Simulation summary

We ran r2SCAN on CoRuZrSc in P4mm (under biaxial strain of -1.2% in the (100) plane) and found that its lowest optical phonon frequency at Γ (imaginary shown as negative) is 121.6 1/cm.